| compound | method | remark | electron Schottky barrier [eV] | hole Schottky barrier [eV] |
|---|---|---|---|---|
| P63/mmc Zr(10-10) on I4/mmm Ba4As2O(001) | r²SCAN+rVV10 with HSE06 band edges | this method failed a lab check: a barrier's change between two metals on one substrate | 0.00526 | 1.13 |